Within r²SCAN+rVV10, a single Ru adatom on Ru(0001) with Bi in a quarter of its top layer (remark: not checked against measurements; the program warned about an electronic state; the slab's magnetism may be an artefact; the clean slab's structure differs between functionals; the added element's arrangement is assumed) is found to have an E$_{d}$ (hopping, easiest direction) of 0.941 eV and an E$_{a}$ (exchange mechanism, adatom with surface atom) of 0.653 eV.